Relaxed structures from a DFT study of these cases:
- MoF6 adsorbed on hydroxylated monoclinic HfO2(-111), with 2.3 terminal OH and 2.3 bridging OH per nm²
- the reaction O-H* + MoF6 → O-MoF5* + HF (with that O pulled off the surface) on hydroxylated monoclinic HfO2(-111), with 2.3 terminal OH and 2.3 bridging OH per nm²
- the reaction MoF6 → MoF5* + F* on hydroxylated monoclinic HfO2(-111), with 2.3 terminal OH and 2.3 bridging OH per nm²

They can include metastable forms and reference structures, such as a clean host or a free molecule. Learned potentials proposed many of the starting structures, and made any amorphous part.

A slab (F6H12Hf36MoO78), relaxed in r2SCAN+rVV10 with the first 45 atoms held:
133
Lattice="11.8704 0 0 -4.9449 11.0328 0 0 0 30" pbc="T T F"
H 5.751 0.775 6.004
H 0.148 4.439 6
H 6.411 8.122 6.001
O 6.536 0.742 6.556
O 0.933 4.409 6.553
O 7.196 8.091 6.554
H 7.313 2.317 6.789
H 1.708 5.995 6.787
H -3.897 9.674 6.787
O 7.827 3.063 7.194
O 2.221 6.74 7.193
O -3.384 10.418 7.194
O 10.59 0.437 7.717
O 4.985 4.115 7.717
O -0.62 7.793 7.717
O 4.18 0.523 7.891
O -1.425 4.201 7.891
O 4.84 7.878 7.891
O 1.743 1.992 8.309
Hf 9.5 2.307 8.263
O 8.008 5.67 8.308
Hf 3.895 5.984 8.263
O 2.403 9.348 8.307
Hf -1.71 9.662 8.263
Hf 6.26 0.164 8.485
O 8.253 0.694 8.528
Hf 3.756 2.563 8.468
Hf 0.655 3.841 8.484
O 2.648 4.372 8.528
Hf -1.849 6.241 8.467
Hf 6.92 7.519 8.484
O -2.957 8.05 8.527
Hf 4.416 9.918 8.467
Hf 0.508 0.409 8.787
Hf 6.774 4.087 8.787
Hf 1.168 7.764 8.787
O 5.817 2.116 9.188
O 0.213 5.793 9.187
O 6.478 9.47 9.187
O -0.556 2.245 9.378
O 5.71 5.923 9.378
O 0.104 9.6 9.378
O 8.502 3.201 9.728
O 2.897 6.879 9.728
O -2.708 10.556 9.728
O 3.7 2.786 10.432
O -1.9 6.444 10.429
O 4.353 10.096 10.434
O 6.608 0.147 10.781
O 1.016 3.824 10.788
O 7.265 7.515 10.804
O 0.209 0.295 10.94
O 6.461 3.985 10.949
O 0.861 7.653 10.935
Hf 5.489 1.991 11.307
Hf -0.105 5.645 11.292
Hf 6.141 9.338 11.295
Hf 0.388 9.637 11.537
O 4.219 0.414 11.585
Hf -0.264 2.282 11.555
O -1.374 4.086 11.599
Hf 5.996 5.965 11.612
O 9.635 1.67 11.651
Hf 8.516 3.467 11.732
O 4.036 5.368 11.738
O 4.885 7.768 11.663
O -1.597 9.04 11.665
Hf -2.691 10.871 11.741
Hf 2.899 7.178 11.756
Hf 8.351 0.126 11.977
Hf 2.763 3.788 12.003
Hf -2.837 7.472 11.961
O 8.062 5.461 12.303
O 2.406 9.156 12.349
O 1.766 1.8 12.354
O 7.247 1.947 12.484
O 1.638 5.632 12.502
O -3.975 9.314 12.535
O -1.052 6.683 12.834
O 5.216 10.368 12.841
O 4.505 2.947 12.858
O -0.276 2.538 13.591
O 0.324 9.891 13.572
O 6.089 6.278 13.686
O 8.879 3.515 13.882
O 3.156 7.235 13.945
O -2.409 10.882 13.893
O 8.005 0.017 14.041
O 2.419 3.652 14.104
O -3.183 7.323 14.061
Hf 7.828 5.285 14.39
Hf 1.473 1.684 14.517
Hf 2.075 9.068 14.504
O 6.506 3.742 14.643
O 0 5.061 14.736
Hf -3.631 9.291 14.689
O 5.597 1.378 14.786
Hf 4.497 3.219 14.849
Hf 1.98 5.601 14.81
Hf -1.101 6.9 14.794
O 6.269 8.746 14.794
Hf 5.141 10.595 14.799
Hf 7.598 1.915 14.851
O 0.266 0.075 15.029
O 0.88 7.452 15.008
Hf -1.252 3.464 15.076
Hf 4.9 7.224 15.086
Hf -0.616 10.838 15.063
O 4.078 5.263 15.333
O 9.695 1.538 15.369
O -2.297 5.374 15.526
O -1.67 8.929 15.454
O 3.874 9.107 15.496
O 3.247 1.638 15.579
O 0.433 2.707 16.116
O 1.009 10.018 16.09
O 6.969 5.572 16.44
H 0.956 3.445 16.524
H 1.579 10.772 16.494
O 7.309 1.007 16.665
F 8.198 3.431 16.701
O 1.735 5.018 16.734
O 7.841 8.621 16.821
F 5.468 3.464 17.035
F 5.361 7.397 17.006
H 6.975 8.203 17.03
H 2.506 5.017 17.307
H 7.968 1.096 17.357
H -3.352 8.302 17.425
Mo 6.921 4.49 17.797
F 8.297 5.321 18.685
F 7.185 3.004 18.9
F 5.684 5.284 18.862

A slab (F5H11Hf36MoO78), relaxed in r2SCAN+rVV10 with the first 45 atoms held:
131
Lattice="11.8704 0 0 -4.9449 11.0328 0 0 0 30" pbc="T T F"
H 5.751 0.775 6.004
H 0.148 4.439 6
H 6.411 8.122 6.001
O 6.536 0.742 6.556
O 0.933 4.409 6.553
O 7.196 8.091 6.554
H 7.313 2.317 6.789
H 1.708 5.995 6.787
H -3.897 9.674 6.787
O 7.827 3.063 7.194
O 2.221 6.74 7.193
O -3.384 10.418 7.194
O 10.59 0.437 7.717
O 4.985 4.115 7.717
O -0.62 7.793 7.717
O 4.18 0.523 7.891
O -1.425 4.201 7.891
O 4.84 7.878 7.891
O 1.743 1.992 8.309
Hf 9.5 2.307 8.263
O 8.008 5.67 8.308
Hf 3.895 5.984 8.263
O 2.403 9.348 8.307
Hf -1.71 9.662 8.263
Hf 6.26 0.164 8.485
O 8.253 0.694 8.528
Hf 3.756 2.563 8.468
Hf 0.655 3.841 8.484
O 2.648 4.372 8.528
Hf -1.849 6.241 8.467
Hf 6.92 7.519 8.484
O -2.957 8.05 8.527
Hf 4.416 9.918 8.467
Hf 0.508 0.409 8.787
Hf 6.774 4.087 8.787
Hf 1.168 7.764 8.787
O 5.817 2.115 9.188
O 0.213 5.793 9.187
O 6.478 9.47 9.187
O -0.555 2.245 9.378
O 5.71 5.923 9.378
O 0.105 9.6 9.378
O 8.502 3.201 9.729
O 2.897 6.879 9.728
O -2.708 10.556 9.728
O 3.7 2.763 10.427
O -1.909 6.455 10.436
O 4.366 10.129 10.432
O 6.605 0.138 10.794
O 1.01 3.824 10.78
O 7.291 7.516 10.806
O 0.209 0.29 10.948
O 6.476 3.987 10.938
O 0.859 7.664 10.944
Hf 5.496 1.979 11.291
Hf -0.119 5.66 11.305
Hf 6.149 9.33 11.287
Hf -0.264 2.279 11.539
Hf 6.002 5.97 11.544
O 4.224 0.414 11.622
O -1.388 4.082 11.575
O 4.881 7.769 11.57
Hf 0.38 9.633 11.601
O 9.637 1.663 11.694
Hf 8.516 3.486 11.749
O 4.034 5.371 11.684
Hf 2.902 7.182 11.748
O -1.6 9.035 11.693
Hf -2.683 10.857 11.749
Hf 8.354 0.114 11.979
Hf 2.76 3.814 11.959
Hf -2.816 7.446 12.017
O 1.788 1.792 12.345
O 8.038 5.469 12.369
O 2.412 9.161 12.357
O 7.233 1.946 12.486
O 1.636 5.64 12.483
O -3.98 9.314 12.55
O 4.556 3.016 12.824
O -1.068 6.632 12.863
O 5.174 10.27 12.861
O -0.255 2.606 13.547
O 6.03 6.328 13.581
O 0.312 9.852 13.651
O 8.816 3.486 13.895
O 3.241 7.2 13.9
O 2.436 3.704 14.037
O -2.339 10.874 13.968
O 8.032 0.002 14.076
O -3.133 7.368 14.15
Hf 1.486 1.723 14.479
Hf 7.751 5.345 14.494
Hf 2.111 9.032 14.489
O 0.198 0.154 14.744
Hf -3.656 9.361 14.688
O 5.604 1.434 14.756
Hf 7.605 1.933 14.809
Hf 4.499 3.273 14.779
O 0.008 5.037 14.765
Hf 2.005 5.613 14.797
Hf 5.128 10.585 14.812
O 6.517 3.79 14.931
Hf -1.078 6.771 14.918
O 0.92 7.427 14.912
Hf -1.257 3.432 15.044
O 6.315 8.796 14.987
Hf 5.006 7.161 15.062
Hf -0.571 10.966 15.185
O 9.681 1.552 15.407
O 4.085 5.282 15.398
O 3.269 1.785 15.511
O 3.923 9.005 15.546
O 9.504 5.233 15.554
O -1.667 8.859 15.639
O 0.435 2.681 16.08
O 6.681 6.307 16.104
O 1.178 10.061 16.057
H 0.951 3.424 16.497
H 1.658 10.721 16.6
O 7.328 1.45 16.745
O 1.742 4.958 16.692
F -3.581 9.826 16.709
H 7.206 6.713 16.809
F -0.806 7.066 16.984
F -1.134 10.73 17.15
H 8.077 1.468 17.345
H 2.488 4.941 17.297
Mo -1.942 8.759 17.583
O -3.109 7.57 17.769
F -0.53 8.611 18.742
F -2.63 9.812 18.934
